An O atom (bonded to 2 In and 2 Zn; 3.48 Å from the defect) at interstitial H (charge -1; as H on metal; nearest metals In at 1.8 Å, In at 2.0 Å, In at 3.3 Å, Zn at 3.4 Å and Ga at 3.4 Å) in amorphous InGaZnO4 of low density (5.53 g/cm³) was studied in LAK on r2SCAN geometries (remark: such values missed their lab check; a learned potential made the glass; usually not the lowest form at this charge), where its ¹⁷O quadrupole coupling constant (C_Q) equals 3.21 MHz. Within transition-state theory on HSE06-D3(BJ)//r2SCAN+rVV10, (cyclopentadienyl)tris(dimethylamido)hafnium adsorbed on a full inhibitor layer of pivalic acid (bound by tBuCOOH + OH* → C5H9O2* + H2O; 2.8 per nm²) on amorphous SiO2 with 4.1 OH/nm² (10 Pa gas pressure, 1.45 nm² cell) (remark: not checked against measurements; one patch of a glass that a learned potential made; the slab has a lower form; with estimated vibrations) is found to have a log10 of the equilibrium fractional coverage by the intact molecule at 250 °C, ignoring reactions of -7.0. Within r²SCAN, a neutral vacancy on the Ti sublattice in TiSi2 (titanium disilicide) in Cmcm (μ_Ti taken from the elemental phase) (remark: not checked against measurements) is found to have a defect formation energy of 2.93 eV. Within B3LYP-D4/C-PCM with no outer waters, Ru(H2O)6³⁺ (aq) (octahedral structure, 2S + 1 = 2) is found to have a r_min(Ru–O_water) of 2.025 Å and a d_max(Ru–OH2) of 2.084 Å. Within ωB97M-V//ωB97X-D3(BJ), the gas-phase dissociative electron attachment e⁻ + NiMe → Ni + CH3⁻ (remark: not checked against measurements; the double hybrid and the other functionals disagree) is found to have an Eth (thermochemical, 0 K) of 2.57 eV. Within rev-vdW-DF2//r2SCAN+rVV10, the reaction Sn* + 4 F* + 2 Sn(acac)2(g) → Sn vacancy + SnF2(acac)2(g) + 2 SnF(acac)(g) at a top Sn atom (originally bonded to 5 O and 1 F) on rutile SnO2(110) fluorinated to a coverage of 9.3 F atoms/nm² (1.29 nm² slab cell) (remark: r2SCAN+rVV10 missed its lab check on which materials etch; sensitive to the slab's thickness) is found to have a ΔE_rxn per atom removed (overall reaction) of 3.41 eV. Within r2SCAN+rVV10, initially clean Ge(100)-p(2×2) with buckled dimers after adsorption of 4.7 HBr molecules per nm² (1.28 nm² slab cell) (remark: a rebuilt layer, which a real surface needn't reach; from a provisional projection) is found to have an initial mean ICOHP of intact Ge–Ge backbonds, surface Ge later bonded to 1 added Br of -4.86 eV and a back-bond strength as mean ICOHP after modification, intact Ge–Ge bonds of surface Ge bonded to 1 added Br of -4.96 eV. Within optB88-vdW//rev-vdW-DF2, the reaction H2* → 2 H* on Mo(110) precovered with 10.7 H per nm² (1.12 nm² cell) (remark: the same calculation in rev-vdW-DF2 missed its lab check on clean surfaces' barriers) is found to have an ETS − E(separately adsorbed products) of 1.09 eV, a transition-state energy relative to the gas-phase reactant of -0.10 eV and a change in apparent activation energy relative to the clean surface, both measured from the gas phase of 0.17 eV. Within rev-vdW-DF2//r2SCAN+rVV10, Sb(NMe2)3 adsorbed on hydroxylated α-Al2O3(0001), with 15.3 bridging OH per nm² (coverage 0.73 per nm², intact) (remark: not checked against measurements) is found to have an adsorption energy, negative when adsorption is favourable of -0.76 eV. Within PBEsol, the band of the wag of H bonded to two Si (one mode per cell) at the reacting site after the step Si2H5* → SiH* + SiH4(g) (at two bonded surface atoms (Si-Si2H5 and Si-H)) on otherwise H-passivated (110) surface of Si (1.3 nm² per periodic cell) (remark: not checked against measurements; the product may have lower forms; rough, from few k-points) is found to have an infrared intensity per cell, sum of the two in-plane polarizations of 710 km/mol. the gas-phase dissociative ionization e⁻ + SnMeBr2 → SnBr2 + CH3⁺ + 2 e⁻ was studied in ωB97M-V//ωB97X-D3(BJ) (remark: not checked against measurements), where its Eth (thermochemical, 0 K) equals 10.77 eV. Within optB88-vdW//rev-vdW-DF2, PF3(a) → PF2(a) + F(a) on the Rh(211) facet (remark: not checked against measurements) is found to have an energy of reaction with all species adsorbed separately of -0.12 eV.